Simulation summary

[r²SCAN] TbNb6Sn6 (P6/mmm): bulk modulus = 126 GPa
[r²SCAN] CaGaN (P4/nmm): bulk modulus = 84 GPa
[r2SCAN+D4] GeS2 (P42/nmc): bulk modulus = 33 GPa [measured: GeS2 (amorphous): bulk modulus = 13.5 GPa]
[r²SCAN] KNa2BN2 (I4/mmm): bulk modulus = 48 GPa
[r²SCAN] CaTi2SnO6 (Amm2): bulk modulus = 95 GPa
[r2SCAN+U] MgCo2Tc2O8 (Imm2): bulk modulus = 141 GPa
[r²SCAN] Sc5Pt4Ge6 (Immm): bulk modulus = 131 GPa
[r²SCAN] Mg7Pd2Ga2 (C2/m): bulk modulus = 66 GPa